YSeF (P-6m2), temperature: 300, bands: hse06, carriers: holes, doping: 19 by strained cells' levels (r2SCAN, without spin-orbit coupling) -> holes' deformation potential 4.4 eV
BeAl2O4 (Pnma), temperature: 300, bands: hse06, carriers: holes, doping: 19 by strained cells' levels (r2SCAN, without spin-orbit coupling) -> holes' deformation potential 2.9 eV
Li2CoRhS4 (P2/m), temperature: 300, bands: hse06, carriers: holes, doping: 19 by strained cells' levels (r2SCAN, without spin-orbit coupling) -> holes' deformation potential 0.9 eV
Pd2ICl3 (P1), temperature: 300, bands: hse06, carriers: holes, doping: 19 by strained cells' levels (r2SCAN, without spin-orbit coupling) -> holes' deformation potential 2.2 eV
InGeSbO6 (P42nm), temperature: 300, bands: hse06, carriers: holes, doping: 19 by strained cells' levels (r2SCAN, without spin-orbit coupling) -> holes' deformation potential 1.0 eV
Li4MgSeS2 (R3m), temperature: 300, bands: hse06, carriers: holes, doping: 19 by strained cells' levels (r2SCAN, without spin-orbit coupling) -> holes' deformation potential 2.9 eV
LiSbTe2 (R-3m), temperature: 300, carriers: holes, doping: 19 by r2SCAN meta-GGA -> holes' deformation potential 2.2 eV, electronic permittivity, as AMSET was given it 17.2
LaAlH6 (R-3), temperature: 300, bands: hse06, carriers: holes, doping: 19 by strained cells' levels (r2SCAN, without spin-orbit coupling) -> holes' deformation potential 1.2 eV
tetragonal potassium azide (I4/mcm), temperature: 300, bands: hse06, carriers: holes, doping: 19 by strained cells' levels (r2SCAN, without spin-orbit coupling) -> holes' deformation potential 0.7 eV
ZnBe4S5 (I-4), temperature: 300, bands: hse06, carriers: holes, doping: 19 by strained cells' levels (r2SCAN, without spin-orbit coupling) -> holes' deformation potential 1.7 eV
cubic spinel zinc gallate, temperature: 300, bands: hse06, carriers: holes, doping: 19 by strained cells' levels (r2SCAN, without spin-orbit coupling) -> holes' deformation potential 0.8 eV
Mg2Zn3SeS4 (I-4m2) by strained cells' levels (r2SCAN, without spin-orbit coupling) -> holes' deformation potential 2.2 eV
PZT 25/75 (I4mm), temperature: 300, bands: hse06, carriers: holes, doping: 19 by strained cells' levels (r2SCAN, without spin-orbit coupling) -> holes' deformation potential 2.0 eV
Li2Rh2Se3S (P3m1), temperature: 300, bands: hse06, carriers: holes, doping: 19 by strained cells' levels (r2SCAN, without spin-orbit coupling) -> holes' deformation potential 0.7 eV
Ho2SeS2 (Immm) by r2SCAN meta-GGA -> holes' deformation potential 2.3 eV, peak figure of merit with holes at 300 K for an assumed lattice 0.40, mobility of holes at 300 K by AMSET along the second-best axis 26 cm²/(V s), share of polar phonons in the pure crystal's scattering of holes at 300 K 97 %, conductivity with 10¹⁹ holes per cm³ at 300 K by AMSET 58 S/cm, mobility with 10¹⁹ holes per cm³ at 300 K by AMSET 36 cm²/(V s)
ZnAl2As4 (Pna21), temperature: 300, bands: hse06, carriers: holes, doping: 19 by strained cells' levels (r2SCAN, without spin-orbit coupling) -> holes' deformation potential 1.4 eV